a 4-atom Al cluster on β-Si3N4(10-10) with 4.5 NH2 and 4.5 NH per nm², lowest form found, unreacted with the surface by r2SCAN+rVV10 (remark: this method missed its lab check; may include a change of the surface itself) -> energy released per atom when isolated adatoms aggregate into the cluster (positive if exothermic) 1.14 eV, formation energy per atom with respect to bulk metal 1.31 eV, binding energy per atom relative to free atoms (positive = bound) 2.43 eV, energy cost of dividing into two surface-bound clusters with 2 and 2 atoms 2.40 eV
antimony cluster (n = 6) on a bare ZrN(100) substrate, putative global minimum, unreacted with the surface by RPBE (remark: the same calculation in r2SCAN+rVV10 missed its lab check; the program warned about an electronic state) -> energy released per atom when isolated adatoms aggregate into the cluster (positive if exothermic) 0.03 eV, E_(N−1) + E_1 − E_N (adsorbed clusters and isolated adatom) -0.10 eV, binding energy per atom relative to free atoms (positive = bound) 2.61 eV, energy cost of dividing into two surface-bound clusters with 4 and 2 atoms -0.22 eV, energy cost of dividing into two surface-bound clusters with 3 and 3 atoms -0.04 eV
a 2-atom Nb cluster on Mo(110), with half a layer of O in threefold hollows (2×1), lowest form found, including any reaction with the surface by DFT-PBEsol (remark: the same calculation in r2SCAN+rVV10 missed its lab check; it reacts with the surface, and a lower structure may well be missing) -> energy released per atom when isolated adatoms aggregate into the cluster (positive if exothermic) 1.01 eV, formation energy per atom with respect to bulk metal 0.22 eV
cluster of 4 Zn atoms on freestanding single-layer MoS2 with one S vacancy per 16 top-layer S sites, putative global minimum, unreacted with the surface by r2SCAN+rVV10 (remark: this method missed its lab check; each separated part has a vacancy of its own) -> energy released per atom when isolated adatoms aggregate into the cluster (positive if exothermic) -0.14 eV, E_(N−1) + E_1 − E_N (adsorbed clusters and isolated adatom) -0.34 eV, energy cost of dividing into two surface-bound clusters with 2 and 2 atoms -0.53 eV
adsorbed Ni6 cluster on otherwise adsorbate-free wurtzite ZnO(10-10), putative global minimum, unreacted with the surface by rev-vdW-DF2 (remark: the same calculation in r2SCAN+rVV10 missed its lab check; the intact adatom is only metastable) -> energy released per atom when isolated adatoms aggregate into the cluster (positive if exothermic) 0.97 eV, E_(N−1) + E_1 − E_N (adsorbed clusters and isolated adatom) 1.17 eV
3-atom Mg cluster on the Rh(111) surface, putative global minimum, unreacted with the surface by DFT-PBEsol (remark: the same calculation in r2SCAN+rVV10 missed its lab check) -> energy released per atom when isolated adatoms aggregate into the cluster (positive if exothermic) -0.05 eV, E_(N−1) + E_1 − E_N (adsorbed clusters and isolated adatom) -0.04 eV, formation energy per atom with respect to bulk metal -0.97 eV, binding energy per atom relative to free atoms (positive = bound) 2.69 eV
niobium cluster (n = 5) on a bare MgO(100) substrate, putative global minimum, unreacted with the surface by DFT-PBEsol (remark: the same calculation in r2SCAN+rVV10 missed its lab check) -> energy released per atom when isolated adatoms aggregate into the cluster (positive if exothermic) 3.38 eV, E_(N−1) + E_1 − E_N (adsorbed clusters and isolated adatom) 3.80 eV, formation energy per atom with respect to bulk metal 2.59 eV, energy cost of dividing into two surface-bound clusters with 3 and 2 atoms 4.47 eV
Ni_4 adsorbed on pristine rutile TiO2(110), putative global minimum, unreacted with the surface by HSE06+D3(BJ)//r2SCAN+rVV10 (remark: the same calculation in r2SCAN+rVV10 missed its lab check; the program warned about an electronic state; depends on the slab's thickness) -> energy released per atom when isolated adatoms aggregate into the cluster (positive if exothermic) 0.44 eV, binding energy per atom relative to free atoms (positive = bound) 2.50 eV, energy cost of dividing into two surface-bound clusters with 2 and 2 atoms 0.29 eV
indium cluster (n = 5) on a bare RuO2(110) substrate, putative global minimum, unreacted with the surface by r2SCAN+rVV10 (remark: this method missed its lab check; the slab's magnetism may be an artefact; a cluster fell apart in this method) -> energy released per atom when isolated adatoms aggregate into the cluster (positive if exothermic) -0.15 eV, E_(N−1) + E_1 − E_N (adsorbed clusters and isolated adatom) -0.07 eV, binding energy per atom relative to free atoms (positive = bound) 3.15 eV
2-atom Re cluster on Si(100)-(2×1):H with one H on each dimer atom, putative global minimum, including any reaction with the surface by DFT-PBEsol (remark: the same calculation in r2SCAN+rVV10 missed its lab check; an atom lies within the surface; includes the cost of raising sunken adatoms to the surface; it reacts with the surface, and a lower structure may well be missing) -> energy released per atom when isolated adatoms aggregate into the cluster (positive if exothermic) 0.28 eV
Sn2 cluster adsorbed on monolayer MoTe2, putative global minimum, unreacted with the surface by rev-vdW-DF2 (remark: the same calculation in r2SCAN+rVV10 missed its lab check) -> energy released per atom when isolated adatoms aggregate into the cluster (positive if exothermic) 0.86 eV, E_(N−1) + E_1 − E_N (adsorbed clusters and isolated adatom) 1.73 eV
Nb4 cluster adsorbed on monolayer MoSe2, putative global minimum, unreacted with the surface by r2SCAN+rVV10 (remark: this method missed its lab check) -> energy released per atom when isolated adatoms aggregate into the cluster (positive if exothermic) 1.80 eV, E_(N−1) + E_1 − E_N (adsorbed clusters and isolated adatom) 2.61 eV, formation energy per atom with respect to bulk metal 2.79 eV, binding energy per atom relative to free atoms (positive = bound) 3.97 eV
Mo_6 on hydroxylated monoclinic HfO2(-111), terminal OH density 2.3 nm⁻², bridging OH density 2.3 nm⁻², putative global minimum, unreacted with the surface by HSE06+D3(BJ)//r2SCAN+rVV10 (remark: the same calculation in r2SCAN+rVV10 missed its lab check; the intact adatom is only metastable; rests on an intact structure that is metastable against reacting with the surface) -> energy released per atom when isolated adatoms aggregate into the cluster (positive if exothermic) 2.03 eV
cluster of 5 W atoms on α-cristobalite SiO2(101) terminated by 2.4 OSi(CH3)3 and 2.4 OH groups per square nanometer, putative global minimum, unreacted with the surface by DFT-PBEsol (remark: the same calculation in r2SCAN+rVV10 missed its lab check; may include a change of the surface itself; an atom lies within the surface; rests on an intact structure that is metastable against reacting with the surface; a lower structure may have been missed) -> energy released per atom when isolated adatoms aggregate into the cluster (positive if exothermic) 4.90 eV, E_(N−1) + E_1 − E_N (adsorbed clusters and isolated adatom) 6.84 eV, formation energy per atom with respect to bulk metal 3.88 eV, binding energy per atom relative to free atoms (positive = bound) 5.26 eV
a 2-atom Mn cluster on bare GaN(10-10), lowest form found, unreacted with the surface by rev-vdW-DF2 (remark: the same calculation in r2SCAN+rVV10 missed its lab check; the intact adatom is only metastable) -> energy released per atom when isolated adatoms aggregate into the cluster (positive if exothermic) 0.19 eV, E_(N−1) + E_1 − E_N (adsorbed clusters and isolated adatom) 0.38 eV
Ru_4 cluster on the clean m-WO3(001) surface, putative global minimum, unreacted with the surface by r2SCAN+rVV10 (remark: this method missed its lab check; the flat form isn't level) -> energy released per atom when isolated adatoms aggregate into the cluster (positive if exothermic) 0.77 eV, formation energy per atom with respect to bulk metal 2.30 eV, binding energy per atom relative to free atoms (positive = bound) 4.37 eV, energy cost of dividing into two surface-bound clusters with 2 and 2 atoms 1.75 eV
2-atom Cu cluster on θ-TaN(0001) with a full layer of NH in the sites of the next N, putative global minimum, unreacted with the surface by DFT-PBEsol (remark: the same calculation in r2SCAN+rVV10 missed its lab check; an idealized termination) -> energy released per atom when isolated adatoms aggregate into the cluster (positive if exothermic) 0.07 eV, E_(N−1) + E_1 − E_N (adsorbed clusters and isolated adatom) 0.14 eV
Co_n cluster (n = 3) on Si0.5Ge0.5(100)-(2×1) precovered with one H per dimerized surface atom, putative global minimum, including any reaction with the surface by rev-vdW-DF2 (remark: the same calculation in r2SCAN+rVV10 missed its lab check; an atom lies within the surface; it reacts with the surface, and a lower structure may well be missing) -> energy released per atom when isolated adatoms aggregate into the cluster (positive if exothermic) 0.60 eV
6-atom Ni cluster on the Pt(111) surface, putative global minimum, unreacted with the surface by r2SCAN+rVV10 (remark: this method missed its lab check; the program warned about an electronic state) -> energy released per atom when isolated adatoms aggregate into the cluster (positive if exothermic) 0.27 eV, E_(N−1) + E_1 − E_N (adsorbed clusters and isolated adatom) 0.53 eV, formation energy per atom with respect to bulk metal 0.40 eV, binding energy per atom relative to free atoms (positive = bound) 4.45 eV, energy cost of dividing into two surface-bound clusters with 4 and 2 atoms 1.12 eV, energy cost of dividing into two surface-bound clusters with 3 and 3 atoms 0.65 eV
Zn5 cluster adsorbed on monolayer WS2, putative global minimum, unreacted with the surface by DFT-PBEsol (remark: the same calculation in r2SCAN+rVV10 missed its lab check; a larger cell may hold a lower, longer shape) -> energy released per atom when isolated adatoms aggregate into the cluster (positive if exothermic) 0.36 eV, E_(N−1) + E_1 − E_N (adsorbed clusters and isolated adatom) 0.42 eV, formation energy per atom with respect to bulk metal 1.10 eV, binding energy per atom relative to free atoms (positive = bound) 0.48 eV, energy cost of dividing into two surface-bound clusters with 3 and 2 atoms 0.70 eV
3-atom rhenium cluster supported on clean CoSi2(111) with Si-Co-Si trilayer termination, putative global minimum, unreacted with the surface by r2SCAN+rVV10 (remark: this method missed its lab check; rests on an intact structure that is metastable against reacting with the surface) -> energy released per atom when isolated adatoms aggregate into the cluster (positive if exothermic) -1.11 eV, E_(N−1) + E_1 − E_N (adsorbed clusters and isolated adatom) 0.48 eV, formation energy per atom with respect to bulk metal 1.59 eV, binding energy per atom relative to free atoms (positive = bound) 6.37 eV
a 2-atom Pd cluster on bare RuAl(110), lowest form found, unreacted with the surface by DFT-PBEsol (remark: the same calculation in r2SCAN+rVV10 missed its lab check) -> energy released per atom when isolated adatoms aggregate into the cluster (positive if exothermic) 0.04 eV, E_(N−1) + E_1 − E_N (adsorbed clusters and isolated adatom) 0.08 eV, formation energy per atom with respect to bulk metal 0.11 eV, binding energy per atom relative to free atoms (positive = bound) 4.34 eV
3-atom Re cluster on the Ag(111) surface, putative global minimum, unreacted with the surface by r2SCAN+rVV10 (remark: this method missed its lab check) -> energy released per atom when isolated adatoms aggregate into the cluster (positive if exothermic) 2.08 eV, E_(N−1) + E_1 − E_N (adsorbed clusters and isolated adatom) 3.57 eV, formation energy per atom with respect to bulk metal 3.66 eV, binding energy per atom relative to free atoms (positive = bound) 4.30 eV
3-atom Mg cluster on the Co(0001) surface, putative global minimum, unreacted with the surface by RPBE (remark: the same calculation in r2SCAN+rVV10 missed its lab check) -> energy released per atom when isolated adatoms aggregate into the cluster (positive if exothermic) 0.04 eV, E_(N−1) + E_1 − E_N (adsorbed clusters and isolated adatom) 0.10 eV, formation energy per atom with respect to bulk metal -0.28 eV, binding energy per atom relative to free atoms (positive = bound) 1.61 eV